[r2SCAN+rVV10] Cd2ZnAs6 in F222: E_form = -0.13 eV/atom
[r2SCAN] Tl2Sb2O(PO4)2 in P21/c: E_form = -1.82 eV/atom
[r2SCAN] Sc2Ti2O7 in Cm: E_form = -3.53 eV/atom
[r2SCAN+rVV10] HgIn2Te4 in P-42c: E_form = -0.38 eV/atom
[HSE06] Ag2CuO4 in P2_1/c: E_form = -0.01 eV/atom
[r2SCAN+rVV10] IrTe3 in Pnnm: E_form = -0.28 eV/atom
[r2SCAN+rVV10] BeXeF2 in C222_1: E_form = -2.59 eV/atom
[r2SCAN] Hf2N in Fd-3m: E_form = -1.25 eV/atom